{"formula": "In-Ga-Zn oxide (amorphous, 1:2:1 metal atomic ratio)", "case": "In atom (bonded to 6 O; 2.73 Å from the defect) at interstitial H (charge -1; as a hydroxyl; nearest metals Ga at 2.5 Å, In at 2.7 Å, In at 3.0 Å, Ga at 3.1 Å and Zn at 3.1 Å)", "xc": "LAK on r2SCAN geometries", "remark": "such values missed their lab check, which had only other elements; a learned potential made the glass; it may ionize in a larger cell; metals trap two of the electrons, and in HSE06 such forms are almost never as stable as charge +1", "quadrupole coupling C_Q of ¹¹⁵In [MHz]": 153}
{"formula": "amorphous In-Ga-Zn oxide (In:Ga:Zn = 1:1:2)", "case": "In atom (bonded to 5 O; to 6 O without the defect; 3.21 Å from the defect) at interstitial H (charge +1; as a hydroxyl; nearest metals Zn at 2.4 Å, Zn at 2.4 Å, Zn at 2.5 Å, In at 2.7 Å and Zn at 2.8 Å)", "xc": "r2SCAN", "remark": "such values missed their lab check, which had only other elements; a learned potential made the glass; includes a lasting rearrangement of the glass", "quadrupole coupling C_Q of ¹¹⁵In [MHz]": 132, "field-gradient asymmetry η": 0.13}
{"formula": "In-Ga-Zn oxide (amorphous, 10:1:1 metal atomic ratio)", "case": "In atom (bonded to 6 O at 2.11 to 2.26 Å), sample 7, generated by quenching, no defect introduced", "xc": "HSE06 on r2SCAN geometries", "remark": "such values missed their lab check, which had only other elements; a learned potential made the glass", "quadrupole coupling C_Q of ¹¹⁵In [MHz]": -103}
{"formula": "In-Ga-Zn oxide (amorphous, 5:1:3 metal atomic ratio)", "case": "In atom (bonded to 5 O; 3.08 Å from the defect) at interstitial H (charge -1; as a hydroxyl; nearest metals Zn at 2.6 Å, In at 2.6 Å, Ga at 2.6 Å, Zn at 2.6 Å and Ga at 2.7 Å)", "xc": "r2SCAN", "remark": "such values missed their lab check, which had only other elements; a learned potential made the glass; it may ionize in a larger cell; metals trap two of the electrons, and in HSE06 such forms are almost never as stable as charge +1; includes a lasting rearrangement of the glass", "quadrupole coupling C_Q of ¹¹⁵In [MHz]": -168, "field-gradient asymmetry η": 0.63}
{"formula": "amorphous In-Zn oxide (In:Zn = 1:3)", "case": "In atom (bonded to 5 O; to 6 O without the defect; 3.35 Å from the defect) at an O vacancy holding two H (charge +2; as one H on metal and a hydroxyl; the missing O was bonded to 1 In and 3 Zn; nearest metals In at 1.9 Å, Zn at 2.2 Å, Zn at 2.2 Å, Zn at 2.3 Å and In at 3.3 Å)", "xc": "HSE06 on r2SCAN geometries", "remark": "such values missed their lab check, which had only other elements; a learned potential made the glass", "quadrupole coupling C_Q of ¹¹⁵In [MHz]": 124}
{"formula": "amorphous In2O3", "case": "In atom (bonded to 5 O; 3.03 Å from the defect) at an O vacancy with one H 2.1 Å away (charge -1; as H on metal; the missing O was bonded to 3 In; the metals nearest to the vacant site are In at 1.6 Å, In at 1.8 Å, In at 2.1 Å, In at 3.6 Å and In at 3.8 Å)", "xc": "HSE06 on r2SCAN geometries", "remark": "such values missed their lab check, which had only other elements; a learned potential made the glass; it may ionize in a larger cell; metals trap two of the electrons, and in HSE06 such forms are almost never as stable as charge +1", "quadrupole coupling C_Q of ¹¹⁵In [MHz]": -204}
{"formula": "amorphous indium-zinc oxide (5:1 In:Zn)", "case": "In atom (bonded to 5 O at 2.11 to 2.23 Å), sample 6, generated by quenching, no defect introduced", "xc": "HSE06 on r2SCAN geometries", "remark": "such values missed their lab check, which had only other elements; a learned potential made the glass", "quadrupole coupling C_Q of ¹¹⁵In [MHz]": -162}
{"formula": "amorphous indium-gallium oxide (1:5 In:Ga)", "case": "In atom (bonded to 6 O; 3.76 Å from the defect) at interstitial H (charge +1; as a hydroxyl; nearest metals Ga at 2.3 Å, Ga at 2.5 Å, In at 2.5 Å, Ga at 2.6 Å and Ga at 3.0 Å)", "xc": "LAK on r2SCAN geometries", "remark": "such values missed their lab check, which had only other elements; a learned potential made the glass", "quadrupole coupling C_Q of ¹¹⁵In [MHz]": 165}
{"formula": "amorphous indium-gallium oxide (1:1 In:Ga)", "case": "In atom (bonded to 5 O; 3.35 Å from the defect) at an O vacancy (charge +2; the missing O was bonded to 1 In and 2 Ga; nearest metals In at 2.4 Å, Ga at 2.9 Å, In at 3.3 Å, Ga at 3.4 Å and Ga at 3.5 Å)", "xc": "r2SCAN", "remark": "such values missed their lab check, which had only other elements; a learned potential made the glass; includes a lasting rearrangement of the glass", "quadrupole coupling C_Q of ¹¹⁵In [MHz]": 205, "field-gradient asymmetry η": 0.49}
{"formula": "In-Ga-Zn oxide (amorphous, 1:4:1 metal atomic ratio)", "case": "In atom (bonded to 6 O at 2.11 to 2.26 Å), sample 5, generated by quenching, no defect introduced", "xc": "HSE06 on r2SCAN geometries", "remark": "such values missed their lab check, which had only other elements; a learned potential made the glass", "quadrupole coupling C_Q of ¹¹⁵In [MHz]": -147}
{"formula": "amorphous indium-gallium oxide (3:1 In:Ga)", "case": "In atom (bonded to 6 O; 3.58 Å from the defect) at an O vacancy holding two H (charge +2; as one H on metal and a hydroxyl; the missing O was bonded to 3 In and 1 Ga; nearest metals Ga at 2.0 Å, In at 2.1 Å, In at 2.2 Å, In at 2.4 Å and In at 3.6 Å)", "xc": "HSE06 on r2SCAN geometries", "remark": "such values missed their lab check, which had only other elements; a learned potential made the glass; the sign means little, as η is near 1", "quadrupole coupling C_Q of ¹¹⁵In [MHz]": 227}
{"formula": "amorphous indium-zinc oxide (2:1 In:Zn)", "case": "In atom (bonded to 5 O; 3.51 Å from the defect) at interstitial H (charge -1; as a hydroxyl; nearest metals Zn at 2.1 Å, Zn at 2.4 Å, In at 2.7 Å, In at 2.8 Å and In at 2.9 Å)", "xc": "r2SCAN", "remark": "such values missed their lab check, which had only other elements; a learned potential made the glass; it may ionize in a larger cell; metals trap two of the electrons, and in HSE06 such forms are almost never as stable as charge +1", "quadrupole coupling C_Q of ¹¹⁵In [MHz]": 211, "field-gradient asymmetry η": 0.88}